First-principles data

compound; symmetry; case; expt.; functional; remark; result
Be1 Mg1 Se2; I-42d; -; -; r2SCAN; -; "density 3.72 g/cm³; energy above competing phases 44 meV/atom; cohesive energy 3.80 eV/atom"
O12 Sr3 Ta4 (211); Im-3m; -; -; r2SCAN; -; work function 2.81 eV
Cu1 Se1 Th1 (001); P4/nmm; -; -; r2SCAN; -; adsorption energy of F by r2SCAN -1.51 eV
Sc5O7; C2/m; -; -; r²SCAN+rVV10; -; bulk modulus 198 GPa
Co2 Sc1 Zr3 (111); Fd-3m; -; -; r2SCAN; on the Zr3Co side of (111), with the saddle 0.30 eV below the gas; barrier to splitting gaseous H2 in r2SCAN 0 eV
Fe2 Zn5; P3m1; -; -; r2SCAN; -; formation energy -0.01 eV/atom
Yb4Bi3; I-43d; -; -; r²SCAN+rVV10; -; "density 10.45 g/cm³; energy above competing phases -126 meV/atom; cohesive energy 3.44 eV/atom; states at Fermi level 2.06 per eV per atom"
ordered CdSiSb0.5As1.5; C2; -; -; r²SCAN+rVV10; -; bulk modulus 66 GPa
Cu2 Fe1 O4; Imma; -; -; r²SCAN+U+rVV10; -; magnetic moment 0.00 μB/atom
Hf3 O1 Zr1 (001); Cm; -; -; BEEF-vdW, on RPBE's structures; -; adsorption energy of CO by BEEF-vdW -3.12 eV
Bi1 Te3 Zr4; P-6m2; -; -; r²SCAN+D4; -; "shear modulus 64 GPa; Young's modulus 158 GPa"
ordered Ba1.5Sr0.5CaWO6 (10-1); P1; -; -; r2SCAN; -; surface energy 1.04 J/m2
paraguanajuatite (bismuth triselenide); -; -; density = 7.7 g/cm³ (293 K), cohesive energy = 2.62 eV per atom (heats of formation); r²SCAN+rVV10; -; "density 7.48 g/cm³; cohesive energy 3.08 eV/atom"
Hf1 In2 S3; P21/m; -; -; HSE06; -; magnetic moment 0.00 μB/atom
spinel CuCr2Te4 (100); -; -; -; RPBE; -; "adsorption energy of H by RPBE 0.17 eV; adsorption energy of Cl by RPBE -0.38 eV; adsorption energy of H less that of Cl by RPBE 0.55 eV"
ordered Sn0.5Ge0.5Te; Pm; point defect H_i; -; a hydrogen-like model (on r²SCAN+rVV10's band mass); a hydrogen-like estimate; "defect's deepest level, from the nearer band edge 0.00 eV; defect's acceptor level, above the valence-band top 0.00 eV"